| Crystal | Symmetry | Functional | Remark | Result | experiment |
|---|---|---|---|---|---|
| Li4Y3SbS8 | R-3m | DFT (r2SCAN) | - | electrons per atom (filled shells, Y 4d) 1.8; electrons per atom (filled shells, Sb 5s) 1.9; band centre from the valence band top (filled shells, Sb 5s) -7.71 eV; electrons per atom (filled shells, Sb 5p) 2.2; electrons per atom (filled shells, S 3p) 4.9; band centre from the valence band top (filled shells, S 3p) -2.54 eV | - |
| K3NdSm2S6 | C2/m | r²SCAN+rVV10 | - | electron mass (along b) 0.50 m_e; electron mass (along a) 0.50 m_e; electron mass (normal to the ab plane) 0.72 m_e | - |
| BeAsBr | Cmcm | r²SCAN+rVV10 | - | hole density of states mass 0.93 m_e; effective density of valence states at 300 K 2.3e+19 per cm³; distance to the next valence band 1.48 eV | - |
| K2Dy4Cu4Se9 | C2/m | DFT (r2SCAN) | 4f levels left out | energy above hull 5 meV/atom; density 6.22 g/cm³ | - |
| AuBe5-type UNi5 | - | DFT (r2SCAN) | - | shear modulus 80.4 GPa; Young's modulus 211 GPa; Poisson ratio 0.31; density 11.7 g/cm³; hydrostatic bulk modulus 189 GPa; universal anisotropy index 0.11 | density = 11.31 g/cm³ (face-centered cubic) |
| CaPd7As2 | I4/mmm | DFT (r2SCAN) | - | elastic constant (C11) 171 GPa; elastic constant (C12) 116 GPa; elastic constant (C13) 102 GPa; elastic constant (C33) 183 GPa; elastic constant (C44) 44.4 GPa; elastic constant (C66) 27.6 GPa | - |
| YNb6Sn6 | P6/mmm | DFT (r2SCAN) | - | shear modulus 81.2 GPa; Young's modulus 200 GPa; Poisson ratio 0.23; density 8.11 g/cm³; hydrostatic bulk modulus 125 GPa; universal anisotropy index 0.03 | - |
| Cs4AgAuI2 | P2/m | r²SCAN+rVV10 | - | calculated least direct gap with spin-orbit coupling 2.00 eV | - |
| Cr2Ni6Ir | Fmmm | DFT (r2SCAN) | - | electrons per atom (filled shells, Cr 3d) 5.1; band centre from the Fermi level (filled shells, Cr 3d) -2.55 eV; electrons per atom (filled shells, Ni 3d) 8.8; band centre from the Fermi level (filled shells, Ni 3d) -2.09 eV; electrons per atom (filled shells, Ir 5d) 8.0; band centre from the Fermi level (filled shells, Ir 5d) -4.03 eV | - |
| Zr2Mo3Si4 | P21/c | DFT (r2SCAN) | - | electrons per atom (filled shells, Zr 4d) 3.2; band centre from the Fermi level (filled shells, Zr 4d) -2.95 eV; electrons per atom (filled shells, Mo 4d) 5.5; band centre from the Fermi level (filled shells, Mo 4d) -2.96 eV; electrons per atom (filled shells, Si 3p) 2.8; band centre from the Fermi level (filled shells, Si 3p) -4.12 eV | - |
| Na2CeBiSe4 | P2/m | r²SCAN+rVV10 | - | site moments (Ce) 1.01 μB | - |
| Bi3OSe3 | P6_3/m | hybrid DFT (HSE06) | - | calculated band gap 0.00 eV | - |
| K2PbHgO4 | P2/m | DFT (r2SCAN) | - | electron effective mass 0.37 electron masses | - |
| Bi2CoTiO6 | Pm | r²SCAN+U shifted to the HSE06 gap | - | calculated onset above band gap 0.94 eV; onset of direct absorption at 10 per μm 4.19 eV; direct absorption at 589 nm 0.00 per μm; efficiency of an ideal solar cell 0.5 μm thick by direct absorption 2.6 % | - |
| Ni(NH3)4(NO2)2 | C2/m | hybrid DFT (HSE06) | - | calculated band gap 3.64 eV | - |
| Sr2Au3Zn5 | Ibam | DFT (r2SCAN) | - | interband ε2 (0.5 eV) 91; interband ε2 (0.75 eV) 51; interband ε2 (1 eV) 34; interband ε2 (1.25 eV) 29; interband ε2 (1.5 eV) 23; interband ε2 (2 eV) 15 | - |
| Mg6In2Al | P-62m | DFT (r2SCAN) | - | absorption of a small sphere in water (400 to 700 nm) 6.0 μm²/μm³; absorption of a small sphere in water (700 to 1350 nm) 2.1 μm²/μm³ | - |
| ordered Ba1.5Ca1.5Ag2 | Amm2 | DFT (r2SCAN) | - | states at the Fermi level per eV per atom of its element (Ba 5d) 1.03; states at the Fermi level per eV per atom of its element (Ca 3d) 0.61; states at the Fermi level per eV per atom of its element (Ag 4d) 0.029 | - |
| ilmenite-type zinc metagermanate | - | hybrid DFT (HSE06) | - | calculated band gap 4.42 eV | - |
| Rb3Zn2MnF9 | P-3m1 | r²SCAN+U | - | electron mass (in the ab plane) 0.47 m_e; electron mass (along c) 0.49 m_e | - |
| Tl2PuI4Br2 | C2/m | r²SCAN+rVV10 | - | hole mass (along b) 0.40 m_e; hole mass (at 12° from the normal to the ab plane) 6.8 m_e; hole mass (at 12° from a) 13 m_e | - |
| ordered Zr0.5Ti1.5Co | Cmcm | DFT (r2SCAN) | - | Curie Weiss temperature 63 K | - |
| K3AcU2O9 | P-3m1 | hybrid DFT (HSE06) | - | calculated band gap 3.72 eV | - |
| K2CoBr6 | R-3m | r²SCAN+U+rVV10 | - | states at the Fermi level 0.48 per eV per atom | - |
| usovite-type Ba2CaCuV2F14 | - | r²SCAN+U | - | electrons per atom (filled shells, Ba 5p) 6.0; band centre from the valence band top (filled shells, Ba 5p) -11.58 eV; electrons per atom (filled shells, Cu 3d) 9.1; band centre from the valence band top (filled shells, Cu 3d) -2.40 eV; electrons per atom (filled shells, V 3d) 2.9; band centre from the valence band top (filled shells, V 3d) -2.41 eV | - |
| SrCaCuAu | Amm2 | DFT (r2SCAN) | - | interband ε2 (0.5 eV) 45; interband ε2 (0.75 eV) 39; interband ε2 (1 eV) 27; interband ε2 (1.25 eV) 16; interband ε2 (1.5 eV) 12; interband ε2 (2 eV) 11 | - |
| Rb2MnNp2Te6 | C2/m | r²SCAN+rVV10 | - | states at the Fermi level per eV per atom of its element (Mn 3d) 0.36; states at the Fermi level per eV per atom of its element (Np 6d) 0.14; states at the Fermi level per eV per atom of its element (Np 5f) 1.16; states at the Fermi level per eV per atom of its element (Te 5s) 0.009; states at the Fermi level per eV per atom of its element (Te 5p) 0.57 | - |
| SrAl2Si2O8 (strontium aluminosilicate) | P2_1/c | DFT (r2SCAN) | - | mean Bader charge (Sr) 1.72 e; mean Bader charge (Al) 2.58 e; mean Bader charge (Si) 3.33 e; mean Bader charge (O) -1.69 e | - |
| W3TeO12 | P1 | DFT (r2SCAN) | - | electron effective mass 0.65 electron masses | - |
| Ti3Cu3Ga2 | Pmmm | DFT (r2SCAN) | - | permittivity at 633 nm (ε1) -0.18; permittivity at 633 nm (ε2) 18 | - |
| Cs2PbZnBr6 | Fm-3m | hybrid DFT (HSE06) | - | calculated band gap 2.59 eV | - |
| AuAlBr3Cl | P1 | hybrid DFT (HSE06) | - | calculated least direct gap 4.40 eV; calculated band gap with spin-orbit coupling 3.42 eV; calculated least direct gap with spin-orbit coupling 4.24 eV | - |